First-principles data

Task: estimate the HISS result for V_O in amorphous In-Ge-O (In:Ge = 5:1 at. ratio) (remark: a learned potential made the glass; leaves out levels buried in the valence band; some of its traps are shallow in r2SCAN, and may ionise in a larger cell).
Answer: standard deviation over sites of the occupied Kohn-Sham defect level, charge 0 0.61 eV